With RPBE-D3//r²SCAN+rVV10, we obtain for SiH2I2 on the fluorinated (111) surface of bixbyite Y2O3 carrying 3.1 bridging F atoms per nm² (coverage 0.52 per nm², reacted: split into SiH2I (on O and Y) and I (on Y), 1 I-Si bond opened) (remark: not checked against measurements; other products may be lower) a reactive adsorption energy E_ads vs. gas-phase adsorbate (more negative = stronger binding) of -2.80 eV.
With HSE06-D3//r²SCAN+rVV10, we obtain for atomic N adsorbed on α-cristobalite SiO2(101) with 4.9 Si-H per nm² (coverage 0.61 per nm², reacted: NH (with H from the surface, on Si)) (remark: not checked against measurements; other products may be lower) a reactive adsorption energy E_ads vs. gas-phase adsorbate (more negative = stronger binding) of -3.73 eV.
With HSE06-D3//r²SCAN+rVV10, we obtain for Sn(NMe2)4 adsorbed on hydroxylated monoclinic HfO2(001), with 7.6 bridging OH per nm² (coverage 0.95 per nm², reacted: SnC8H25N4 (with H from the surface, on Hf and O)) (remark: not checked against measurements; other products may be lower) a reactive adsorption energy E_ads vs. gas-phase adsorbate (more negative = stronger binding) of -2.46 eV.
Calculations on SiH2(NHtBu)2 adsorbed on bare TiN(111), ending in Ti (coverage 0.68 per nm², reacted: split into SiC8H21N2 (on Ti) and H (on Ti), 1 Si-H bond opened) with vdW-DF2 (remark: the same calculation in r2SCAN+rVV10 missed its lab check; other products may be lower) yield a reactive adsorption energy E_ads vs. gas-phase adsorbate (more negative = stronger binding) of -3.20 eV.